Simulation summary

Crystal & Case & Functional & Remark & Adsorption-induced vacuum level shift ΔE$_{vac}$ (relative to the surface without adsorbate) [eV] \\
\hline
($\bar{1}$11)-oriented monoclinic HfO$_2$ after surface hydroxylation (2.3 × 10¹⁴ terminal and 2.3 × 10¹⁴ bridging OH groups/cm²) & adsorbed product of the step O-GaEt2* + H2O → O-GaEt(OH)* + C2H6 (earlier: GaEt3 binds at O-H and loses Et as C2H6), coverage 0.76 per nm² & r2SCAN on r2SCAN+rVV10 geometries & the product may have lower forms & -0.44 \\